Computed values

Compound, Space group, System, measured, Theory, Remark, Electron affinity [eV]
Mg2Al2S3Te2, P-3m1, "sheet, 1L", -, DFT-LDA, -, 3.0
orthorhombic gadolinium trifluoride (010) surface, -, d_slab = 7.0 Å, -, HSE06 hybrid DFT, -, 1.6
CsRb2MgBr5, Immm, "(100) surface, 10.5 Å film", -, EV93, -, 1.7
Na3CoO2 (100) surface, P4_2/mnm, d_slab = 9.3 Å, -, GGA-PBEsol, -, 1.9
magnesium selenate (MgSeO4), I-4, "(100) facet, d_slab = 13.5 Å", -, HSE06 hybrid DFT, -, 4.4
potassium dithiomolybdate (K2MoO2S2), C2/c, "(001) facet, d_slab = 8.2 Å", -, r²SCAN+rVV10, -, 3.4
zinc(II) oxide (ZnO), Pnma, "(100) facet, d_slab = 19.8 Å", ZnO (P63mc): electron affinity = 4.5 eV, r²SCAN-L, -, 4.7
HgPtCl6, C2/m, "sheet, number of layers: 2", -, DFT-LDA, -, 5.6
Th2N2S (11-20) surface, P-3m1, d_slab = 4.0 Å, -, HSE06 hybrid DFT, -, 2.0
ordered ZnSe0.5Te0.5 (010) surface, Cm, d_slab = 10.4 Å, -, DFT-LDA, -, 3.9
ScSeS (001) surface, C2/m, d_slab = 15.1 Å, -, WC, -, 4.4
Bi2STeI2, Pm, "sheet, number of layers: 3", -, DFT-LDA, doubtful, 5.8
PoGa2Se4, I4/m, "(100) surface, 11.3 Å film", -, DFT-LDA, -, 4.8
CaPS3, -, "neutral Ca vacancy defect in a sheet, 40 atoms/cell", -, HISS, doubtful, 7.2
ZrBrCl, -, "neutral Cl antisite on the Br site in a sheet, 36 atoms/cell", -, DFT-LDA, doubtful, 3.2
AlSnO3 (10-11) surface, P-31m, d_slab = 10.8 Å, -, HSE06 hybrid DFT, -, 4.9
tetragonal scheelite BVO (101) surface, -, d_slab = 9.3 Å, -, DFT-LDA, -, 3.9
BeGeAs2, I-42d, "(110) surface, 15.3 Å film", -, MS2, -, 4.7
Sr2CuOsO6, I4/m, "(100) surface, 10.7 Å film", -, r²SCAN+D3(BJ)-ATM, -, 4.7
ZnAlAsSe (11-20) surface, R3m, d_slab = 8.0 Å, -, GGA-PBEsol, -, 3.8
NaScS2, R-3m, "(11-20) surface, 5.6 Å film", -, HISS, -, 2.7
ZrTiO4, I41md, "(110) surface, 7.1 Å film", -, GGA-PBEsol, -, 4.9
AlGa2N3, Cmc21, "(100) surface, 4.7 Å film", -, HSE06@PBE, -, 3.7
ordered SnSe0.25Te0.75 (110) surface, P2/c, d_slab = 11.1 Å, -, r2SCAN meta-GGA, -, 3.7
Zr2N2O (100) surface, C2/m, d_slab = 15.6 Å, -, GGA-PBEsol, -, 2.8
KCrSeTe (11-20) surface, R3m, d_slab = 7.9 Å, -, HISS, -, 3.6
HgZn2S2Te (100) surface, Imm2, d_slab = 6.0 Å, -, r2SCAN meta-GGA, -, 3.8
Po2Bi2S, R-3m, "sheet, 1L", -, DFT-LDA, -, 4.4
HfSSe, P21/m, "sheet, 2 layers", -, DFT-LDA, -, 5.4
BaRhBiO6 (11-20) surface, P312, d_slab = 10.8 Å, -, HSE06 hybrid DFT, -, 5.3
YTlSSe (11-20) surface, P6_3mc, d_slab = 8.0 Å, -, TM, -, 2.5
BiInF6, R-3, "(11-20) surface, 11.7 Å film", -, DFT-LDA, -, 4.6